Simulation summary

monoclinic CuGeF6 in P2_1/c
functional: r2SCAN meta-GGA
E_f: -2.33 eV atom⁻¹

KGaCr2O8 in C2/m
functional: r2SCAN meta-GGA
principal component of the electric field gradient at the potassium site: -2.41 ×10²¹ V/m²
ηQ(K): 0.02
magnitude of e²qQ/h at the K site: 3.51 MHz
highest K NQR frequency: 1.76 MHz
principal component of the electric field gradient at the gallium site: 0.90 ×10²¹ V/m²
ηQ(Ga): 0.30

trigonal Li2SnN2 in P-3m1
functional: r2SCAN meta-GGA
tin 5s occupation number per atom: 1.0
barycentre of the filled part of the Sn 5s band referenced to the valence band edge Ev: -7.41 eV
tin 5p occupation number per atom: 1.2
barycentre of the filled part of the Sn 5p band referenced to the valence band edge Ev: -3.25 eV
nitrogen 2p occupation number per atom: 4.5
barycentre of the filled part of the N 2p band referenced to the valence band edge Ev: -1.97 eV

orthorhombic Hf2TiBi2 in Cmc2_1
functional: r2SCAN meta-GGA
closest Hf–Bi contact distance: 2.96 angstrom
closest Ti–Bi contact distance: 2.97 angstrom
closest Hf–Ti contact distance: 3.01 angstrom

Sr2PtGeN in P21/m
functional: r2SCAN meta-GGA
DOS at EF with SOC: 0.37 per eV per atom

orthorhombic MgRh2Ga3 in Cmmm
functional: r2SCAN meta-GGA
principal component of the electric field gradient at the magnesium site: 3.73 ×10²¹ V/m²
ηQ(Mg): 0.48
magnitude of e²qQ/h at the Mg site: 18.0 MHz
highest Mg NQR frequency: 5.18 MHz
principal component of the electric field gradient at the rhodium site: -4.90 ×10²¹ V/m²
ηQ(Rh): 0.01

rhombohedral Sc4RuIr2Sn in R-3m
functional: r2SCAN meta-GGA
Fermi-level DOS projected onto Sc 3d orbitals (per eV per Sc atom): 0.18
Fermi-level DOS projected onto Ru 4d orbitals (per eV per Ru atom): 0.32
Fermi-level DOS projected onto Ir 5d orbitals (per eV per Ir atom): 0.33
Fermi-level DOS projected onto Sn 5s orbitals (per eV per Sn atom): 0.059
Fermi-level DOS projected onto Sn 5p orbitals (per eV per Sn atom): 0.13

La3CoC4 in C2/m
functional: r2SCAN meta-GGA
intraband plasma frequency: 2.03 eV
vF,rms: 3.93 ×10⁵ m/s
λ × ρ0: 50.5 ×10⁻¹⁶ Ω m²
lowest free-carrier plasma energy: 1.49 eV
maximum plasma energy ħω_p: 2.66 eV
resistivity scaling figure of merit ρλ for the best axis: 30.9 ×10⁻¹⁶ Ω m²

monoclinic Hg2PuF4 in C2/m
functional: r2SCAN meta-GGA
E_f: -2.66 eV atom⁻¹

rhombohedral Fr2LiAl3F12 in R-3m
functional: HSE06 hybrid DFT
calculated VBM–CBM gap: 9.27 eV

tetragonal Ba4BiSbN in I4mm
functional: r2SCAN+rVV10
mean Bader atomic volume of barium: 29.6 Å3
mean Bader atomic volume of bismuth: 60.9 Å3
mean Bader atomic volume of antimony: 59.3 Å3
mean Bader atomic volume of nitrogen: 19.0 Å3

monoclinic Zr5TaRh6 in C2/m
functional: r2SCAN meta-GGA
unscreened intraband plasma energy: 3.65 eV
unscreened plasma energy (minimum over polarisation directions): 2.30 eV
lowest bulk plasmon energy: 12.63 eV
αs (opaque sample): 45 %
visible transmittance T_vis at a film thickness of 10 nm: 21 %
hyperbolic spectral bandwidth Δ(ħω): 0.00 eV

orthorhombic Cr2MnAl in Immm
functional: r2SCAN meta-GGA
E_f: -0.12 eV atom⁻¹

monoclinic Au5Zn7 in C2/m
functional: r2SCAN meta-GGA
interband contribution to ε2 at 3 eV: 8.9
interband contribution to ε2 at 5 eV: 3.8

orthorhombic VMn6Al5 in Immm
functional: r2SCAN meta-GGA
net magnetization: 1.46 μB/atom

C7H24NNaO5S2 in P-1
functional: r2SCAN+rVV10
mean atomic volume: 9.0 Å³ per atom